{"compound": "monoclinic HfO2", "system": "F_O-S_O, charge 0, spin 1/2, on the O site with 3 Hf at a mean 2.08 Å and the O site with 3 Hf at a mean 2.08 Å, about C1 symmetry, nucleus: S with 4 Hf at 2.40 to 3.03 Å, 1 F at 2.63 Å and 2 O at 2.73 to 2.75 Å, part of the defect, 2.4 Å from the atom with the most spin", "method": "HSE06", "remark": "this charge is never the stable one; the isotropic part lacks core polarization", "isotropic component of the sulfur-33 hyperfine interaction [MHz]": -4.09, "anisotropic ³³S hyperfine parameter b (A∥ = a + 2b) [MHz]": 0.42}
{"compound": "β-Ga2O3", "system": "C_O-S_O, charge +1, spin 1/2, on the O site with 3 Ga at a mean 1.91 Å and the O site with 3 Ga at a mean 1.91 Å, about C1 symmetry, nucleus: S with 1 C at 1.75 Å and 2 Ga at 2.23 to 2.35 Å, part of the defect, 1.75 Å from the atom with the most spin", "method": "r2SCAN on HSE06 geometries", "remark": "this charge is never the stable one; the isotropic part lacks core polarization", "isotropic component of the sulfur-33 hyperfine interaction [MHz]": 6.43, "anisotropic ³³S hyperfine parameter b (A∥ = a + 2b) [MHz]": 10.5}
{"compound": "4H-SiC", "space_group": "P63mc", "system": "S on C's site next to interstitial C, 4H polytype, charge +1, spin 1/2, on the hexagonal site of C, about C1 symmetry, nucleus: S with 4 Si at 2.14 to 2.20 Å, part of the defect, 2.68 Å from the atom with the most spin", "method": "PBEsol on HSE06 geometries", "remark": "the isotropic part lacks core polarization", "isotropic component of the sulfur-33 hyperfine interaction [MHz]": 25.3, "anisotropic ³³S hyperfine parameter b (A∥ = a + 2b) [MHz]": 1.85}
{"compound": "diamond-cubic Ge", "space_group": "Fd-3m", "system": "S_Ge-O_i, at the measured lattice, charge +1, spin 1/2, about C1 symmetry, nucleus: S with 3 Ge at 2.34 to 2.47 Å, part of the defect, 2.88 Å from the atom with the most spin", "method": "r2SCAN on HSE06 geometries", "remark": "the isotropic part lacks core polarization", "isotropic component of the sulfur-33 hyperfine interaction [MHz]": 169, "anisotropic ³³S hyperfine parameter b (A∥ = a + 2b) [MHz]": 4.19}
{"compound": "wurtzite OZn", "system": "Cu_Zn-S_O, charge 0, spin 1/2, about Cs symmetry, nucleus: S with 1 Cu at 2.22 Å and 3 Zn at 2.25 to 2.26 Å, part of the defect, 2.22 Å from the atom with the most spin", "method": "PBEsol on HSE06 geometries", "remark": "the isotropic part lacks core polarization", "isotropic component of the sulfur-33 hyperfine interaction [MHz]": 36.0, "anisotropic ³³S hyperfine parameter b (A∥ = a + 2b) [MHz]": 18.1}
{"compound": "wurtzite AlN", "space_group": "P63mc", "system": "C on N's site next to S on N's site, charge +1, spin 1/2, about Cs symmetry, nucleus: S with 4 Al at 2.21 to 2.30 Å, part of the defect, 2.96 Å from the atom with the most spin", "method": "PBEsol on HSE06 geometries", "remark": "the isotropic part lacks core polarization", "isotropic component of the sulfur-33 hyperfine interaction [MHz]": 26.4, "anisotropic ³³S hyperfine parameter b (A∥ = a + 2b) [MHz]": 9.05}
{"compound": "hexagonal GaN", "system": "Fe_Ga-S_N, charge +1, spin 5/2, about C3v symmetry, nucleus: S with 3 Ga at 2.26 Å and 1 Fe at 2.29 Å, part of the defect, 2.29 Å from the atom with the most spin", "method": "DD-PBE0 on HSE06 geometries", "remark": "the isotropic part lacks core polarization", "isotropic component of the sulfur-33 hyperfine interaction [MHz]": 11.9, "anisotropic ³³S hyperfine parameter b (A∥ = a + 2b) [MHz]": 2.10}
{"compound": "C", "space_group": "Fd-3m", "system": "S_C-S_C, charge -1, spin 1/2, about Cs symmetry, nucleus: S with 5 C at 1.79 to 1.92 Å and 1 S at 2.35 Å, part of the defect, 2.35 Å from the atom with the most spin", "method": "DD-PBE0 on HSE06 geometries", "remark": "the isotropic part lacks core polarization", "isotropic component of the sulfur-33 hyperfine interaction [MHz]": 97.5, "anisotropic ³³S hyperfine parameter b (A∥ = a + 2b) [MHz]": 3.13}